Calculated properties

At the RPBE on r2SCAN+rVV10 geometries level, a short-circuited TiN(111)/Hf0.5Zr0.5O2(001)/TiN(111) capacitor with a polar Pca2_1 film and Ti-terminated electrodes (8 cation planes thick, ordered alloy, rock-salt TiN strained to fit the film, single domain, polarization counted from cubic fluorite, with Ge in place of all the outermost cations at its top interface) (remark: not checked against measurements; an interface reacted) shows a difference in electron barrier height averaged over both contacts (upward minus downward polarisation) of -0.03 eV and an energy per unit area for upward polarization relative to downward of -1.21 J/m².